With HSE06 on r2SCAN geometries, we obtain for a Zn atom (neighbours O at 1.96, 2.00, 2.12 and 2.20 Å; H at 1.88 Å; nearest metal Zn at 2.74 Å; 1.88 Å from the defect) at an O vacancy holding one H (charge 0; as H on metal; the missing O was bonded to 4 Zn; nearest metals Zn at 1.9 Å, Zn at 1.9 Å, Zn at 2.2 Å, Zn at 2.7 Å and Zn at 2.9 Å) in non-crystalline Ga-Zn oxide of metal composition Ga:Zn = 1:5 (remark: a learned potential made the glass; it may ionize in a larger cell; this form is never the stable one in HSE06) a net s spin on the atom (in its PAW sphere) of 0.005 electrons, a net p spin on the atom (in its PAW sphere) of 0.005 electrons and a net d spin on the atom (in its PAW sphere) of 0.002 electrons.